DFT results

Y2Si3 (C2/m) by DFT (PBEsol) -> volume 19.2 Å³ per atom
YAgS2 (C2/m), (100) surface, 13.0 Å film by r2SCAN+D3(BJ)-ATM+SOC -> electron affinity 2.65 eV
LaPdAuGe2(100) surface (P4/nmm), 8.8 Å slab by vdW-DF-cx -> WF 3.94 eV
CdHg3SSe3 (Amm2) by HSE06 hybrid DFT -> theoretical E_gap 0.28 eV